Calculated properties

| compound | space group | functional | result |
|---|---|---|---|
| EuIrP | P213 | r2SCAN | Ir quadrupolar coupling constant CQ (absolute value) 674 MHz; highest ν_NQR(Ir) 337 MHz |
| AlIr2Sc | #123 | r2SCAN | Ir quadrupolar coupling constant CQ (absolute value) 184 MHz; highest ν_NQR(Ir) 92.3 MHz |
| FeBON | #26 | r2SCAN | N quadrupolar coupling constant CQ (absolute value) 0.589 MHz; highest ν_NQR(N) 0.467 MHz |
| OsSc6O12 | #148 | r2SCAN | Os quadrupolar coupling constant CQ (absolute value) 350 MHz; highest ν_NQR(Os) 198 MHz |
| AuAgPt | #156 | r2SCAN | Au quadrupolar coupling constant CQ (absolute value) 16.6 MHz; highest ν_NQR(Au) 8.30 MHz |
| SnHgBa | #194 | r2SCAN | Hg quadrupolar coupling constant CQ (absolute value) 409 MHz; highest ν_NQR(Hg) 205 MHz |
| IrPuCsO6 | #12 | r²SCAN+U | Ir quadrupolar coupling constant CQ (absolute value) 282 MHz; highest ν_NQR(Ir) 143 MHz |
| BiHgBr5 | C2/c | r²SCAN+rVV10 | Hg quadrupolar coupling constant CQ (absolute value) 247 MHz; highest ν_NQR(Hg) 126 MHz |
| RbHgSbCl6 | P312 | r²SCAN+rVV10 | Hg quadrupolar coupling constant CQ (absolute value) 4.92 MHz; highest ν_NQR(Hg) 2.46 MHz |
| MgAuSe2O6 | #12 | r2SCAN | Au quadrupolar coupling constant CQ (absolute value) 298 MHz; highest ν_NQR(Au) 150 MHz |
| MnCoRh4Ga2 | P4/mmm | r2SCAN | Co quadrupolar coupling constant CQ (absolute value) 155 MHz; highest ν_NQR(Co) 33.2 MHz; Vzz at the Rh nucleus -0.48 ×10²¹ V/m²; η of the EFG at Rh 0.23 |
| TaIr2Zn | I4/mmm | r2SCAN | Ir quadrupolar coupling constant CQ (absolute value) 216 MHz; highest ν_NQR(Ir) 108 MHz |
| AuNiAs4 | #14 | r2SCAN | Au quadrupolar coupling constant CQ (absolute value) 38.9 MHz; highest ν_NQR(Au) 19.8 MHz |
| Ir2MgBa3O9 | #164 | r2SCAN | Ir quadrupolar coupling constant CQ (absolute value) 46.1 MHz; highest ν_NQR(Ir) 23.1 MHz |
| HgKCs2Cl5 | #36 | r²SCAN+rVV10 | Hg quadrupolar coupling constant CQ (absolute value) 64.3 MHz; highest ν_NQR(Hg) 32.2 MHz |
| Os2BaO6 | #162 | r2SCAN | Os quadrupolar coupling constant CQ (absolute value) 313 MHz; highest ν_NQR(Os) 157 MHz |